At the r2SCAN+D3(BJ) level, trigonal selenium (6 GPa) shows a minimum optical phonon frequency ω_min at the Γ point (imaginary modes negative) of 148.1 cm^-1. According to LDA, orthorhombic PbSi2CGe2 (space group Imm2, orthorhombic) has a minimum optical phonon frequency ω_min at the Γ point (imaginary modes negative) of 97.08 cm^-1. At the SevenNet-l3i5 (machine-learned potential) level, tetragonal hafnium germanate (space group I-4m2, tetragonal) shows a minimum optical phonon frequency ω_min at the Γ point (imaginary modes negative) of 126.2 cm^-1. According to r2SCAN+D3(BJ)-ATM, rhombohedral calcium chloride (space group R-3m, rhombohedral) (constrained to the CdCl2 lattice) has a minimum optical phonon frequency ω_min at the Γ point (imaginary modes negative) of 176.4 cm^-1, a mean electronic dielectric constant ε_∞ of 2.825, a mean long-wavelength refractive index of 1.681 and a refractive index difference n_e − n_o of -0.048. In the lab, unstrained CaCl2 (phase not stated) shows a refractive index of 1.52 (orthorhombic). At the PBE+SOC level, CsRbH2 (space group P4/mmm) shows a minimum optical phonon frequency ω_min at the Γ point (imaginary modes negative) of 48.03 cm^-1. According to PET-MAD-S 1.6+D3(BJ) (machine-learned potential), rhombohedral Zn4SnS3Se2 (space group R3m, rhombohedral) has a minimum optical phonon frequency ω_min at the Γ point (imaginary modes negative) of 20.45 cm^-1. According to LDA, cubic SnPdNi2 (space group Fm-3m, cubic) has a minimum optical phonon frequency ω_min at the Γ point (imaginary modes negative) of 162.0 cm^-1. According to PBEsol, rhombohedral InAlN2 (space group R-3m, rhombohedral) has a minimum optical phonon frequency ω_min at the Γ point (imaginary modes negative) of 184.3 cm^-1.